crystal; symmetry; case; method; remark; critical defect concentration for a 10% drop in κL at 300 K [per cm³]; critical defect concentration for a 50% drop in κL at 300 K [per cm³]
4H-silicon carbide; P63mc; tungsten substituting for silicon (WSi), 4H polytype, quasicubic silicon site, +2 charge state, without phonon-electron scattering, orientational average; HSE06 (partly with r²SCAN force constants) + T-matrix and Boltzmann transport; "the same calculation in r2SCAN missed its lab check on dopants that give free carriers; the defect's scattering is probably a little low; from a small supercell, whose images affect the defect strongly"; 7.1e+17; 2.3e+19